crystal  symmetry  case  theory  ⟨δ⟩ relative to Ir metal [mm/s]
MnIr$_{3}$  Pmm2, orthorhombic  193Ir Mössbauer spectroscopy  r²SCAN  0.31
La$_{2}$Ir$_{3}$CuGe$_{4}$  P$\bar{4}$m2, tetragonal  193Ir Mössbauer spectroscopy  r²SCAN  0.49
Mg$_{5}$Ir$_{2}$  P6$_{3}$/mmc, hexagonal  193Ir Mössbauer spectroscopy  r²SCAN  0.75
Mg$_{2}$MoIr$_{5}$B$_{2}$  P4/mbm, tetragonal  193Ir Mössbauer spectroscopy  r²SCAN  0.08
Sc2Ir3Al9  Cmcm  193Ir Mössbauer spectrum  r²SCAN  0.58
Sc3Ir4Al8  Fm-3m  193Ir Mössbauer spectrum  r²SCAN  1.04
Rh$_{13}$Ir$_{3}$  Amm2, orthorhombic  193Ir Mössbauer spectroscopy  r²SCAN  0.58
La$_{3}$Ir$_{3}$Ga$_{8}$  Immm, orthorhombic  193Ir Mössbauer spectroscopy  r²SCAN  -0.16
CaIr$_{6}$Si$_{4}$  P$\bar{6}$m2, hexagonal  193Ir Mössbauer spectroscopy  r²SCAN  -0.52
Ba$_{2}$NiIr$_{3}$Sn$_{4}$  P$\bar{4}$m2, tetragonal  193Ir Mössbauer spectroscopy  r²SCAN  0.18
TiIr$_{6}$Zn$_{5}$  Immm, orthorhombic  193Ir Mössbauer spectroscopy  r²SCAN  -0.74
Ir$_{3}$Sn$_{2}$Ge$_{2}$  C2/m, monoclinic  193Ir Mössbauer spectroscopy  r²SCAN  -0.32
Y$_{2}$NiIr$_{4}$Ga$_{3}$  P$\bar{4}$m2, tetragonal  193Ir Mössbauer spectroscopy  r²SCAN  0.53
La$_{2}$Ir$_{3}$PtGa$_{4}$  P$\bar{4}$m2, tetragonal  193Ir Mössbauer spectroscopy  r²SCAN  0.66
Y$_{3}$Sc$_{4}$Ir$_{4}$  Immm, orthorhombic  193Ir Mössbauer spectroscopy  r²SCAN  2.56
CrRu$_{2}$Ir$_{5}$  Fmm2, orthorhombic  193Ir Mössbauer spectroscopy  r²SCAN  0.59
Y$_{5}$NiIr$_{4}$  P4/mmm, tetragonal  193Ir Mössbauer spectroscopy  r²SCAN  1.38
FeRh$_{2}$Ir$_{9}$  P4/mmm, tetragonal  193Ir Mössbauer spectroscopy  r²SCAN  0.28
La$_{4}$Ir$_{2}$Zn  Cm, monoclinic  193Ir Mössbauer spectroscopy  r²SCAN  2.72
Y2ScIr4Ga3  P-4m2  193Ir Mössbauer spectrum  r²SCAN  0.74
TaMoIr$_{6}$  P$\bar{6}$m2, hexagonal  193Ir Mössbauer spectroscopy  r²SCAN  0.51
Mo3Rh2Ir3  Immm  193Ir Mössbauer spectrum  r²SCAN  1.02
Ni$_{2}$RhIr$_{3}$  C2/c, monoclinic  193Ir Mössbauer spectroscopy  r²SCAN  0.61
Y$_{2}$Ir$_{4}$InSn$_{3}$  P$\bar{4}$m2, tetragonal  193Ir Mössbauer spectroscopy  r²SCAN  -0.26
IrGa  C2/m, monoclinic  193Ir Mössbauer spectroscopy  r²SCAN  -1.16
Ir$_{3}$PtGe$_{4}$  Pm, monoclinic  193Ir Mössbauer spectroscopy  r²SCAN  -0.77
YIr2Si4  Pnma  193Ir Mössbauer spectrum  r²SCAN  0.72
Fe5RhIr6  Cmmm  193Ir Mössbauer spectrum  r²SCAN  0.50
Mn$_{3}$Ir$_{4}$Ga  Pmmm, orthorhombic  193Ir Mössbauer spectroscopy  r²SCAN  -0.26
Mg$_{4}$Ir$_{3}$Zn  I4/mmm, tetragonal  193Ir Mössbauer spectroscopy  r²SCAN  -0.07
BaIr$_{2}$Si$_{2}$  P2$_{1}$/c, monoclinic  193Ir Mössbauer spectroscopy  r²SCAN  0.49
Ca4Ir7As6  Im-3m  193Ir Mössbauer spectrum  r²SCAN  -0.83